{"formula": "MoVSe4", "sg": "Pmma", "case": "neutral Se-on-V antisite, 24-atom cell", "xc": "rVV10", "density of states N(E) averaged over approximately EF ± 0.4 eV [states/eV per atom]": 0.542, "spin polarization near the Fermi level [%]": 2.33, "largest atomic spin magnetic moment [μB]": 0.521}